When the 180° domain wall on (100) in tetragonal BaTiO3 (at -3% biaxial strain across the polar axis) is calculated with PBEsol (remark: the same calculation in r2SCAN+rVV10 missed its lab check), the 2ξ (tanh wall profile) is 2.2 angstrom.